Computed values

DFT-r2SCAN run on Ba₂Pd₄ZnAs₃ (#115) finished: absorption of a small sphere in water (400 to 700 nm) = 27 μm²/μm³, absorption of a small sphere in water (700 to 1350 nm) = 7.8 μm²/μm³
DFT-r2SCAN run on La₂Ru₂Al₃ (#12) finished: absorption of a small sphere in water (400 to 700 nm) = 15 μm²/μm³, absorption of a small sphere in water (700 to 1350 nm) = 4.5 μm²/μm³
DFT-r2SCAN run on Ag₃ZnGa₂ (#59) finished: absorption of a small sphere in water (400 to 700 nm) = 9.9 μm²/μm³, absorption of a small sphere in water (700 to 1350 nm) = 2.7 μm²/μm³
DFT-r2SCAN run on La₂Ir₉B₆ (#191) finished: absorption of a small sphere in water (400 to 700 nm) = 13 μm²/μm³, absorption of a small sphere in water (700 to 1350 nm) = 5.8 μm²/μm³
DFT-r2SCAN run on Zr₃NiSi₂ (#62) finished: absorption of a small sphere in water (400 to 700 nm) = 15 μm²/μm³, absorption of a small sphere in water (700 to 1350 nm) = 5.0 μm²/μm³
DFT-r2SCAN run on LaCo₂Al₂B (#123) finished: absorption of a small sphere in water (400 to 700 nm) = 15 μm²/μm³, absorption of a small sphere in water (700 to 1350 nm) = 7.3 μm²/μm³
DFT-r2SCAN run on ordered ScMg₀.₅Zn₁.₅ (#164) finished: absorption of a small sphere in water (400 to 700 nm) = 17 μm²/μm³, absorption of a small sphere in water (700 to 1350 nm) = 7.8 μm²/μm³
DFT-r2SCAN run on TmCo₆Ge₆ (#191) finished: absorption of a small sphere in water (400 to 700 nm) = 12 μm²/μm³, absorption of a small sphere in water (700 to 1350 nm) = 4.8 μm²/μm³
DFT-r2SCAN run on Ba₂CuAu₃As₄ (#115) finished: absorption of a small sphere in water (400 to 700 nm) = 16 μm²/μm³, absorption of a small sphere in water (700 to 1350 nm) = 10 μm²/μm³
DFT-r2SCAN run on Ag₉Al₂Sn (#123) finished: absorption of a small sphere in water (400 to 700 nm) = 23 μm²/μm³, absorption of a small sphere in water (700 to 1350 nm) = 1.8 μm²/μm³
DFT-r2SCAN run on La₂Ir₂Al (#15) finished: absorption of a small sphere in water (400 to 700 nm) = 13 μm²/μm³, absorption of a small sphere in water (700 to 1350 nm) = 5.1 μm²/μm³
DFT-r2SCAN run on MgTa₃B₈ (#191) finished: absorption of a small sphere in water (400 to 700 nm) = 17 μm²/μm³, absorption of a small sphere in water (700 to 1350 nm) = 3.4 μm²/μm³
DFT-r2SCAN run on ZrFe₄Ga (#216) finished: absorption of a small sphere in water (400 to 700 nm) = 14 μm²/μm³, absorption of a small sphere in water (700 to 1350 nm) = 4.9 μm²/μm³
DFT-r2SCAN run on Os₃AlSi₂ (#123) finished: absorption of a small sphere in water (400 to 700 nm) = 8.8 μm²/μm³, absorption of a small sphere in water (700 to 1350 nm) = 16 μm²/μm³
DFT-r2SCAN run on Ba₅Ga₂Al₃Sn (#187) finished: absorption of a small sphere in water (400 to 700 nm) = 15 μm²/μm³, absorption of a small sphere in water (700 to 1350 nm) = 4.5 μm²/μm³
DFT-r2SCAN run on Ti₂Ru₅B₄ (#55) finished: absorption of a small sphere in water (400 to 700 nm) = 6.9 μm²/μm³, absorption of a small sphere in water (700 to 1350 nm) = 2.9 μm²/μm³